First-principles data

formula	symmetry	case	theory	remark	result	observed
Cl₄F₂Na₃Sc	No. 139	-	MS2	doubtful: it includes the strain energy of another functional's geometry	ΔEf -2.36 eV/atom	-
SnSi3C2Ge2	Pmm2	-	GFN1-xTB (tight binding)	-	atomic volume 16.5 A^3/atom	-
As₃BiGa₃In	No. 38	-	PBEsol	-	ΔEf -0.16 eV/atom	-
InMgNi₂	No. 225	at the lattice parameters of MgAg₂In	PBE	-	average nearest-neighbor distance 2.930 angstrom; mean distance d_avg of the 8 nearest atoms from the Ni site 2.930 angstrom	-
Ge3Si	P63mc	-	r2SCAN	doubtful: it includes the strain energy of another functional's geometry	ΔEf 0.03 eV/atom	-
Co5Cu	P-3m1	+1.6% biaxial strain in the (0001) plane, other dimensions held	WC	-	magnetic moment 1.37 μ_B/atom	-
Ir₅Sn₇	No. 107	uniaxial strain ε = -1.5% along [001]	MACE-MPA-0 (machine-learned potential)	-	atomic volume 20.2 A^3/atom	-
PbS₅Sn₄	No. 139	-	r2SCAN	doubtful: it includes the strain energy of another functional's geometry	ΔEf -0.44 eV/atom	-
Pb₂Se₃Sn	No. 69	-	optB88-vdW	doubtful: it includes the strain energy of another functional's geometry	energy relative to the P2/m ordering 2.339 meV atom⁻¹	-
orthorhombic calcium chloride	No. 58	+2% biaxial strain in (100), no Poisson relaxation	PBEsol	-	low-frequency dielectric constant 7.3	unstrained CaCl2 (deformed rutile, Pnnm): static permittivity = 10.5
ordered YSc₀.₅In₀.₅N₂	No. 139	+2% biaxial strain in (110), no Poisson relaxation	PBE	-	elastic strain energy 12.83 meV atom⁻¹; average in-plane stress (tensile positive) 7.214 GPa	-
ordered MgS₀.₅Te₀.₅	No. 156	-	PBE	-	lowest zone-centre optic mode frequency (negative when imaginary) 63.19 cm^-1	-